compound; case; method; remark; IR intensity per cell from the dynamic dipole normal to the surface [km/mol]
clean silicon (100) surface with p(2×2) dimer buckling; "band of the rock of CH3 bonded to Si (mixed with the antisymmetric Si-C stretch of CH3 bonded to Si; the 2nd highest in wavenumber of 3 such; 2 modes per cell) at the reacting site after the step SiMe3(NMe2) → SiMe3* + NMe2*, 1.2 nm² supercell"; r2SCAN+rVV10; "not checked against measurements; this method's intensities are noisy on Si and Ge, and weak ones by twofold or more; the product may have lower forms"; 2.7